Simulation summary

Heusler LiNi2Ge(331) surface, non-spin-polarized by r2SCAN => vacuum work function 3.78 eV
CoMnN2 in R-3m, (11-26) surface by r2SCAN => vacuum work function 5.46 eV
orthorhombic sodium palladium silicide NaPd5Si2(001) surface in Immm, #71 by r2SCAN => vacuum work function 3.53 eV
tetragonal magnesium tantalum nitride MgTaN2(001) surface in I41/amd, #141 by r2SCAN => vacuum work function 2.63 eV
orthorhombic iron aluminum boride Fe3Al2B2(111) surface in Cmmm, #65 by r2SCAN => vacuum work function 4.75 eV
ErMn2Ge2 in I4/mmm, (112) surface by r2SCAN => vacuum work function 4.23 eV
orthorhombic intermetallic Y3Ni3Ga8(123) surface in Immm, #71, non-spin-polarized by r2SCAN => vacuum work function 4.06 eV
tetragonal intermetallic Sr2Bi(001) surface in I4/mmm, #139 by r2SCAN+rVV10 => vacuum work function 2.08 eV
Fe2Al3Si3 in P21/c, (010) surface, no spin by r2SCAN => vacuum work function 4.53 eV
Ta5Mn4Ru in P4/mmm, (001) surface, no spin by r2SCAN => vacuum work function 3.53 eV
Ti8AlC4 in I4/m, (100) surface by r2SCAN => vacuum work function 3.76 eV
rhombohedral lanthanum tin selenide La2SnSe(10-14) surface in R-3m, #166 by r2SCAN+rVV10 => vacuum work function 3.60 eV